decomposition of surface-bound MoO2Br to surface-bound MoO2 and bromine adatom on Mo(321)
functional: RPBE//rev-vdW-DF2
forward barrier E_a,fwd, referenced to the adsorbed reactant: 0.10 eV

h-BN, manganese atom occupying a boron lattice site (Mn_{B}), each chemical potential set to the energy per atom of the pure element
functional: rev-vdW-DF2 with HSE06 band edges
remark: not converged with the cell's size; not checked against measurements
formation energy ΔE_f with the Fermi level at the center of the bandgap: 5.53 eV
most stable charge state with the Fermi level at midgap: 0.00 e

isolated Zr adatom on an unsupported 1T-ZrS2 monolayer
functional: HSE06
remark: the spin is unsure; such sites, shapes and spins missed their lab check
μ_spin, net, at charge +2: 2 μB
μ_spin, net, at charge 0: 2 μB

H-occupied O vacancy in amorphous In-Zn oxide with In:Zn = 1:5, H attached to Zn (1.57 Å) and a second Zn (1.74 Å), 2.41 Å from the closest O, charge state q = 0
functional: r2SCAN
remark: a learned potential made the glass
q_Bader(H): -0.40 e

amorphous InGaZnO4 of low density (5.24 g/cm³), H atom (of a hydroxyl; nearest O at 0.977 and 2.00 Å; its O has Ga at 1.88 Å (which has 4 O), In at 2.17 Å (5 O)) at interstitial H (charge +1; as a hydroxyl; nearest metals Ga at 2.3 Å, Zn at 2.5 Å, In at 2.6 Å, Ga at 2.8 Å and Zn at 3.4 Å)
functional: HSE06 on r2SCAN geometries
remark: such values missed their lab check, which had only other elements; a learned potential made the glass; includes a lasting rearrangement of the glass
quadrupolar coupling C_Q(²H): 0.261 MHz
η (EFG): 0.10

amorphous Al2O3 on amorphous InGaZnO4, Ga atom (bonded to 3 O at 1.83 to 1.98 Å and 1 N at 1.89 Å; bonded to the added N; 3.9 Å into the amorphous InGaZnO4 from the interface) at an O vacancy with added N (charge -1; 2.5 Å into the amorphous InGaZnO4 from the interface) in a stack
functional: PBEsol ΔSCF on HSE06 geometries
remark: atoms' shifts narrowly missed their lab check; one small model of the interface; includes a wider rearrangement of the stack
ΔBE(Ga 2p) vs. the interior mean of defect-free amorphous InGaZnO4: -0.42 eV
initial-state part of ΔE_B(Ga 2p) w.r.t. the mean E_B of interior sites in amorphous InGaZnO4 with the defect absent: -0.22 eV
final-state shift ΔE_FS(Ga 2p) vs. the mean line inside a-InGaZnO4 without the defect: -0.20 eV

WF6 adsorbed on bare monoclinic ZrO2(-111), coverage 0.75 per nm², intact
functional: ωB97M-V//r2SCAN+rVV10
remark: not checked against measurements; at best metastable, as a reacted form is lower in r2SCAN+rVV10
adsorption energy E_ads (negative = exothermic): -2.69 eV

loss of Cl⁻ from GaCl3(CO) on gas-phase electron attachment to leave neutral GaCl2(CO)
functional: PBE0-D3(BJ)//ωB97X-D3(BJ)
remark: not checked against measurements
thermodynamic threshold (T = 0 K): 0.69 eV

organosilicate glass (SiCOH) in porous form (methyl:Si = 2:3, cell formula Si27C18O45H54), reaction Si-O + HBr → Si-Br + H-O of one molecule with one Si-O bond, attack at the Si of one SiO3C1 unit, 1.62 Å bond taken as typical, leaving O shared by 2 Si with a bridging angle of 141°
functional: PBE0-D3(BJ) on r2SCAN+rVV10 geometries
remark: barely checked against measurements; the glass is a bond-switching model; probably about 0.2 eV too low, to judge by coupled cluster on molecules
energy of the activated complex relative to the free gas and the bare glass: 1.07 eV
reaction barrier measured from the molecule's most stable state beside the bond: 1.44 eV

gaseous Co(CO)(NO)(PF3), name: carbonyl(nitrosyl)(trifluorophosphine)cobalt
functional: binary-encounter-Bethe (BEB) theory on Hartree-Fock orbitals with an ωB97M-V threshold
remark: not checked against measurements; its ionization threshold is unsure; Hartree-Fock's electronic state may differ from DFT's; spin-contaminated
total EI cross section (10 eV): 0.165 Å²
total EI cross section (12 eV): 0.463 Å²
total EI cross section (15 eV): 0.946 Å²
total EI cross section (20 eV): 2.15 Å²
total EI cross section (30 eV): 5.65 Å²
total EI cross section (50 eV): 9.80 Å²

reaction Al(acac)(CH3)* → Al(CH3)* + acac* on Co(0001), acac: acetylacetonate
functional: RPBE//rev-vdW-DF2
forward barrier E_a,fwd, referenced to the adsorbed reactant: 1.00 eV

tetragonal P4mm PbTiO3(001) ferroelectric capacitor with Pt(001) electrodes under short-circuit boundary conditions, 25 cation planes thick, ending in TiO2, fcc Pt strained to fit the film, abrupt single-domain model, planes counted from the interface that the polarization points away from
functional: r2SCAN+rVV10
remark: not checked against measurements
local density of states at the Fermi energy in cation plane 1: 0.051 per eV per cation
local density of states at the Fermi energy in cation plane 2: 0.0040 per eV per cation
local density of states at the Fermi energy in cation plane 3: 0.0015 per eV per cation
local density of states at the Fermi energy in cation plane 4: 7e-05 per eV per cation
local density of states at the Fermi energy in cation plane 5: 3.1e-05 per eV per cation
local density of states at the Fermi energy in cation plane 6: 2.8e-06 per eV per cation

initially bare TiN(100), after adsorbing 5.6 F per nm², removal of one surface atom as TiF(g), 0.71 nm² cell
functional: rev-vdW-DF2//r2SCAN+rVV10
remark: not checked against measurements; an upper bound
removal energy of the most easily removed site found, with surface species providing any ligands: 7.88 eV

Ge1 Li1 (I4_1/a), DFT-r2SCAN optimised crystal structure
functional: r2SCAN + spin-orbit coupling + Boltzmann transport with a constant mean free path
remark: not checked against measurements; its Fermi surface is small, so slight doping could change this greatly
Δρ_⊥/ρ_0 (orbital, averaged over three axes, Bλ = 100 T·nm): 3.3 %
Δρ_⊥/ρ_0 (orbital, averaged over three axes, Bλ = 1000 T·nm): 160 %
three-axis-averaged longitudinal orbital magnetoresistance at Bλ = 100 T·nm: 1.2 %
three-axis-averaged longitudinal orbital magnetoresistance at Bλ = 1000 T·nm: 21 %

clean Si(001)-(2×1), reaction AsH3(g) → AsH2* + H* (dissociative adsorption; AsH2 goes to the Si atom and H to the Sb atom) at the two atoms of one dimer (bare Si and bare Sb), 2.36 nm² simulation cell
functional: r2SCAN+rVV10
remark: this method missed its lab check on barriers; a barrierless path may exist; a lower path may exist
transition-state energy relative to the separated reactants: 0.28 eV
reverse barrier: 1.02 eV

α-cristobalite SiO2(101) surface with 4.9 single silanol groups per nm², C atom (in C6H17N2OZr; bonded to 3 H and C; one of 2 alike) of the adsorbed product of the step O-Zr(NEtMe)3* + H2O → O-Zr(NEtMe)2(OH)* + HNEtMe (earlier: Zr(NEtMe)4 binds at O-H and loses NEtMe as HNEtMe), surface coverage 0.61 nm⁻²
functional: r2SCAN ΔSCF on r2SCAN+rVV10 geometries
remark: not checked against measurements; the product may have lower forms
core-level C 1s binding-energy shift (relative to C bonded to 3 H and C in gaseous Zr(NEtMe)4): -0.38 eV
initial-state part of the C 1s shift (relative to C bonded to 3 H and C in gaseous Zr(NEtMe)4): 0.23 eV
final-state (screening) part of the C 1s shift (relative to C bonded to 3 H and C in gaseous Zr(NEtMe)4): -0.61 eV

near-interface Si dangling bond backed by three Si, Si2N2O on Si(001), 1.0 Å into the Si from interface 2, total charge +1, reaction: Si-H → bare Si + H in a nearby bond
functional: HISS
remark: one path at one site in one model; the products have a lower arrangement; the same calculation in HSE06 missed its lab check
energy of the final state relative to the neutral passivated site alone and a hole at the valence edge of Si: 1.53 eV

4H-SiC (P6_3mc), cadmium atom occupying a silicon lattice site (Cd_{Si}), lowest-energy configuration for each charge state
functional: HSE06
remark: its two charges lie on unlike sites or axes; not checked against measurements
ε(-/2-) − E_v: 1.47 eV
pressure derivative of the (-1/-2) level position above the valence-band maximum: 6 meV/GPa
pressure coefficient of the (-1/-2) transition level relative to the conduction band, as depth below the CBM: -3 meV/GPa

B2 Ni2 Y1 (C2/c), r2SCAN-relaxed structure, b < c < a
functional: LAK
average Fermi velocity: 3.79 ×10⁵ m/s

isolated neutral Li–B atom pair, lowest electronic state found, relative to the separated-atom limit
functional: scalar-relativistic ωB97M-V
remark: not checked against measurements
E_int at R = 0.25 Å: 306.2 eV
E_int at R = 0.3 Å: 211.5 eV
E_int at R = 0.35 Å: 149.5 eV
E_int at R = 0.4 Å: 107.8 eV
E_int at R = 0.45 Å: 79.22 eV
E_int at R = 0.5 Å: 59.39 eV

amorphous WO3 with 4.1 OH/nm² (model of the native oxide on W), reaction O-H* + Ru(EtCp)2 → O-Ru(EtCp)* + EtCpH (Ru(EtCp)2 = bis(ethylcyclopentadienyl)ruthenium) at a full inhibitor layer of trimethoxy(propyl)silane (bound by Si(nPr)(OMe)3 + H* → SiC5H13O2* + CH4O; 2.0 per nm²), less one molecule per cell,, 1.46 nm² periodic slab model
functional: r2SCAN+rVV10
remark: not checked against measurements; one patch of a glass that a learned potential made
ΔE_rxn (separated reactants → adsorbed products): -0.03 eV
reaction energy to the fully separated products, referenced to the separated reactants: 0.98 eV

dissociation of adsorbed cyclo[CH(O)CH2CHCHCHCH2CH2CH] into cyclo[CH(O)CH2CHCHCHCHCH2CH]* and H* on Cu(111)
functional: rev-vdW-DF2
remark: this method missed its lab check
forward barrier E_a,fwd, referenced to the adsorbed reactant: 0.70 eV

reactant complex of the gas-phase abstraction Ir(MeCp)(chd) + OH → Ir(cyclo[CH2CHCHCHCHCH])(MeCp) + H2O, doublet; chd: 1,3-cyclohexadiene
functional: ωB97M-V//ωB97X-D3(BJ)
remark: not checked against measurements
enthalpy relative to the separated reactants at 298 K: -131.8 kJ mol⁻¹

bimolecular oxidative-addition reaction between Pt(CH3)2(g) and CH4(g) producing PtH(CH3)3(g)
functional: r2SCAN-D4 on a saddle from the learned potential OrbMol-v2
remark: not checked against measurements; DFT didn't confirm this saddle
electronic energy of the singlet transition state relative to the separated reactants: 55.1 kJ mol⁻¹

MAX-phase Ti2GaN, DFT-r2SCAN optimised crystal structure
functional: PBEsol
ballistic conductance per unit area across the (0001) plane: 0.460 ×10¹⁵ S/m²
ballistic conductance per unit area across the (10-10) plane: 0.428 ×10¹⁵ S/m²
ballistic conductance per unit area across the (11-20) plane: 0.423 ×10¹⁵ S/m²
ballistic conductance per unit area across the (10-11) plane: 0.442 ×10¹⁵ S/m²

hole-induced peroxide defect (self-trapped holes, net charge +2) in amorphous In-Ga-Zn oxide of atomic ratio In:Ga:Zn = 2:1:2, on atoms up to a few Å from a valence-band-edge O atom initially bound to Zn at 1.85 and 1.90 Å and to In at 2.11 Å, Fermi energy at the conduction band edge, with respect to the perfect film
functional: HSE06 (relaxed in HSE06)
remark: a learned potential made the glass; not checked against measurements, and a related check on crystals missed; one site in one model; the glass itself moved as HSE06 relaxed it
ΔE_f (charge +2): 2.51 eV

the reaction SiCl(CH3)2* → Si(CH3)2* + Cl* on Ir(111)
functional: harmonic transition-state theory on RPBE//rev-vdW-DF2
decadic logarithm of the forward rate coefficient in s⁻¹ at 200 °C: 7.3
decadic logarithm of the forward rate coefficient in s⁻¹ at 300 °C: 8.2
decadic logarithm of the forward rate coefficient in s⁻¹ at 400 °C: 8.9
log10 of the site-normalized backward rate constant in s⁻¹ at unit coverages, 300 °C: 7.7

Ni2 Si1 (Pnma), titanium atom occupying a nickel lattice site (Ti_{Ni}), Ni (4c), 1NN: Si, 2.29 Å
functional: r2SCAN
point-defect relaxation volume from a 192-site supercell calculation: 7.6 Å^3
minimum interatomic distance between the defect atom and Si: 2.46 Å
off-center displacement of the Ti defect atom: 0.14 Å
net atomic charge of the Ti defect atom from Bader analysis: 1.32 e

otherwise bare Si(001)-(2×1), reaction GeH3* → GeH2* + H* (decomposition of an adsorbed fragment; the group's H moves to a surface Si atom that is bonded to its site, and its Ge atom bonds to a surface Si atom that is bonded to its site) at neighbouring atoms of two dimers in one row (Si-GeH3 and Si-H), 2.36 nm² simulation cell
functional: r2SCAN+rVV10
remark: a state with two lone dangling bonds may have a lower, spin-polarized form; the path was followed in a higher electronic state
zero-point energy correction to the reaction energy: 0.01 eV

Ge(100)-(2×1) with 0.5 ML OH and 0.5 ML H (one of each on every dimer, OH all on one side of the row), band of the Hf-Cl stretch of Cl bonded to Hf (the lower in wavenumber of 2 such; one mode per cell) at the reacting site after the step O-H* + HfCl4 → O-HfCl3* + HCl, slab model with a cell area of 1.3 nm²
functional: PBEsol
remark: the product may have lower forms
harmonic frequency: 299 cm-1

polar Pca2₁ phase of ZrO2 with 6.25 cat.% Sc and compensating vacancies on 1.56% of O sites, (111) thin film under +1% epitaxial strain, equal biaxial, one Zr30Sc2O63 SQS supercell, single-domain, Cartesian 1 along the longest lattice vector of the polar cell, 3 along +P with fluorite as the zero of polarization
functional: PBEsol
remark: not checked against measurements
C11: 325 GPa
C22: 361 GPa
C33: 364 GPa
C23: 121 GPa
C13: 99 GPa
C12: 128 GPa

2H-phase MoSe2 (P63/mmc) with 3.12% Re-for-Mo substitution (dopant concentration 5.0×10²⁰ cm⁻³), bulk layered material, ordered neutral dopants, lattice constants fixed at pristine r2SCAN+rVV10 values, SOC neglected
functional: LAK on r2SCAN+rVV10 geometries
remark: the same calculation in HSE06 missed its lab check
m_opt,∥c (undoped host, RBA, matched electron concentration): 0.600 m₀
rigid-band optical mass m*_opt perpendicular to c of the undoped crystal at matched electron density: 0.708 m₀